HSE06 run on HfZrO4 in No. 7, defect pair of Sr at the Hf position and Ta at the Hf position (SrHf–TaHf), polar orthorhombic phase, Hf and Zr in alternate (001) planes, charge -2, spin 1/2, about C1 symmetry, nucleus: Zr with 7 O at 2.07 to 2.23 Å, 3.44 Å from the atom with the most spin (remark: not checked against measurements) finished: ⁹¹Zr quadrupole coupling constant CQ = -23.9 MHz, η_EFG = 0.84
HSE06 run on monoclinic ZrO2 in No. 14, defect pair of Al at the Zr position and F at an interstitial site (Al_{Zr}–F_{i}), charge -1, spin 1/2, about C1 symmetry, nucleus: Zr with 8 O at 2.05 to 2.36 Å, 2.23 Å from the atom with the most spin (remark: this charge is never the stable one) finished: ⁹¹Zr quadrupole coupling constant CQ = 24.6 MHz, η_EFG = 0.66, spin-up minus spin-down electron count in the atom's Voronoi cell = -0.015 electrons, Ns↑ − Ns↓ in the atom's PAW sphere = -0.003 electrons, p-projected spin magnetization within the atom's PAW sphere = -0.001 electrons, d-orbital spin population in the atom's PAW sphere = -0.011 electrons